DFT results

amorphous SiO2 with 4.1 Si-CH3 per nm², surface Si atom (bonded to 3 O, and to O of the adsorbate; 1.5 Å below the adsorbate-free surface's top heavy atom) beside reacted EtCOOH (turned into C4H9O2 (with CH3 from the slab, on Si)), coverage 0.69 per nm² / r²SCAN+rVV10 (remark: one small patch, and a learned potential made the glass; other products may be lower) / shortest bond length Si-O: 1.61 Å / longest bond length Si-O: 1.66 Å / bond length Si-O (to the adsorbate): 1.62 Å